First-principles data

We ran r²SCAN on Ba2YO4 (I4/mmm) and found that its interband ε2 at 3 eV is 0.00 and its interband ε2 at 5 eV is 0.09.
We ran r²SCAN on Ca2ScPd3 (P4/mmm) (remark: metallic, and in good metals electrons carry most of the heat) and found that its B/G is 2.59, its longitudinal speed of sound is 4.25 km s⁻¹, its transverse wave speed cT is 2.14 km s⁻¹, its Debye-averaged speed of sound is 2.40 km s⁻¹, its Debye temperature is 262 K and its minimum lattice thermal conductivity κ_min is 0.64 W m-1 K-1.